First-principles data

When VGe (P213, no. 198) is calculated with r²SCAN, the theoretical band-gap energy is 0.00 eV.
We ran r²SCAN on La5CaS8 (I-4, no. 82) and found that its theoretical band-gap energy is 0.00 eV.
We ran DD-r2SCANH with spin-orbit coupling on AlLa3O6 (Cmc21, no. 36) and found that its theoretical band-gap energy is 6.90 eV.
When double perovskite YSr2SbO6 is calculated with HSE, the theoretical band-gap energy is 5.78 eV.
We ran HSE on Sn2HgMgP4 (I-4, no. 82) and found that its theoretical band-gap energy is 1.29 eV.